We ran PBEsol on Mo₂NbTa (space group Fm3̄m) and found that its bulk modulus is 242 GPa. We ran PET-OMAD-S (machine-learned potential) on AsNb₂Si (space group P6₃/mmc) and found that its bulk modulus is 149 GPa.